Calculated properties

Formula	System	Functional	Remark	Result
2×1-reconstructed Ge(001), otherwise H-terminated	reaction SiCl2(g) → SiCl2* (addition to dangling bonds; the Si atom bridges the two sites) at the two atoms of one dimer (bare Ge and bare Ge), surface cell area 2.56 nm²	r2SCAN+rVV10	not checked against measurements	reaction energy ΔE, separated reactants → product -2.40 eV
disordered hcp Ru$_{0.833}$Pt$_{0.167}$ solid solution sheared by half of 1/3[1-100] across (0001)	neglecting segregation	r²SCAN	rough	dilation normal to the fault plane 0.10 Å